Compound; Space group; Case; Theory; Remark; Result
Nb2YLaO8; C2; neutral La-on-Nb antisite defect (site 2 of 2), 24-atom supercell, referenced to the pure elements; GGA-PBEsol; -; formation energy 4.3 eV
ZnMg4S3Se2; Cm; -; GGA-PBEsol; -; average electron effective mass 0.21 m₀
AlSc2Y2N5; R3m; C at the N position (next to 3 Al and 3 Y), 20% C-doped; r²SCAN; -; maximum local spin moment 0.409 μB
SbBr3; C2/m; isolated sheet, 2-layer; PBE+D3(BJ); -; computed E_g 2.4 eV
AlInO3; R3c; Zn at the Al position, substitution level 1/8; GGA-PBEsol; -; "cell length a 5.175 angstrom; c-axis length 13.47 angstrom; mean dopant–neighbour distance over the 6 closest atoms 2.068 angstrom; relative change in mean atomic volume 1.955 %"
SnGe3Si2N8; Pm; -; GGA-PBE; -; "cell length a 8.021 angstrom; unit-cell parameter b 3.101 angstrom; c-axis length 8.135 angstrom"
Sn2CdMgO6; Cm; neutral O monovacancy (site 5 of 6), 30-atom simulation cell; GGA-PBE; -; "average outward relaxation of the first-neighbor shell around the defect 0.010 angstrom; displacement d_max of the most displaced host atom 0.171 angstrom"
ZnMg2; C2/m; (001) face, 21.3 Å thick film; MACE-MPA-0 (machine-learned potential); -; E_surf 0.7 J/m2
ordered Al0.5Ga0.5N; P3m1; (11-20) face, 7.9 Å thick film; PET-MAD-S 1.6 (machine-learned potential); -; E_surf 2.2 J/m2
In3P2As; I-4m2; (100) face, 4.3 Å thick film; GGA-PBE; -; VBM depth below vacuum 5.2 eV
W3GeSi5; Cm; -; r²SCAN; -; mean density of states in a window of roughly ±0.4 eV centred on E_F 0.110 states/eV per atom
VSSe; P63mc; -; LDA; -; net magnetization 0.2 Bohr magnetons per atom
AlGa2AsSb2; P3m1; -; GGA-PBEsol; -; "Voigt–Reuss–Hill shear modulus 31.15 GPa; polycrystalline Young's modulus (Hill) 78.91 GPa; elastic modulus C11 101.0 GPa; elastic modulus C12 36.38 GPa; elastic modulus C13 29.94 GPa; elastic modulus C33 112.2 GPa"
Sn3PbO4; -; Sb at the Pb position in a sheet, substitution level 1/4; HSE; -; VBM depth below vacuum 2.4 eV
beta-BiI; -; Si at the Bi position (3-fold site), substitution level 1/12; r²SCAN+D3(BJ); -; "cell length a 14.70 angstrom; unit-cell parameter b 4.348 angstrom; c-axis length 10.70 angstrom; mean dopant–neighbour distance over the 3 closest atoms 2.715 angstrom; relative change in mean atomic volume -1.778 %"
GaMo2C MAX phase; -; neutral interstitial N atom, 32-atom supercell, referenced to the pure elements; GGA-PBEsol; -; formation energy 0.1 eV
rock-salt RbBr; Fm-3m; (110) surface, 7.4 Å film; GGA-PBE; -; VBM depth below vacuum 5.3 eV
AlGaSc2O6; R3; -; MACE-MPA-0+D3(BJ) (machine-learned potential); -; V/N 10 Å^3/atom
CdInAlO4; R3m; Pb substituting for In, under +1.5% of biaxial strain in the (0001) plane (on the ordered crystal's own axes), 1 in 4; r²SCAN; doubtful: it includes the strain energy of another functional's geometry; substitution energy E_sub 2.6 eV
Mn3Cd2O8; P6_3mc; -; GGA-PBE; -; "cell length a 5.906 angstrom; c-axis length 10.36 angstrom"
orthorhombic MgGeN2; Pna21; (100) surface, 13.8 Å film; HSE03; -; electron affinity χ 3.1 eV
HgCdSeTe; P3m1; -; LDA; -; "elastic modulus C44 11.79 GPa; Hill-averaged Poisson ratio 0.372; polycrystalline longitudinal sound velocity 3.138 km s⁻¹; transverse sound velocity v_t of the polycrystalline aggregate 1.414 km s⁻¹; Debye temperature from elastic constants 151.9 K"
PbC2O4; P-1; -; HSE06@PBE; -; computed E_g 4.1 eV
MgAl2N2; R-3m; (11-20) surface, 7.6 Å film; HSE; -; electron affinity χ 3.2 eV